Computed values

Formula & Symmetry & System & Method & Result \\
\hline
In3Rh2Ru & I4/mmm, tetragonal & ordering with I4/mmm symmetry, 67% of pairs unlike & PET-MAD-S 1.6 (machine-learned potential) & compression modulus 148 GPa \\
SiGe3 & P3m1 & +1.5% biaxial strain in the (0001) plane & DFT-LDA & ΔE vs. the undeformed cell 5.735 meV/atom; average of the two in-plane principal stresses (tension taken as positive) 2.776 GPa \\
Ti2Zr4BSb2 & Amm2, orthorhombic & (100) biaxial strain, ε = -1% & GGA-PBEsol & V/N 18.5 Å³/atom \\
ZrCuNaTe3 & Cmcm, orthorhombic & - & r²SCAN & mass density 5.708 g cm⁻³; average nearest-neighbor distance ⟨dNN⟩ 2.761 Å; cell length a 4.080 Å; b-axis lattice constant 14.68 Å; c 10.89 Å; mean distance between the Te site and its first-shell neighbors 2.597 Å \\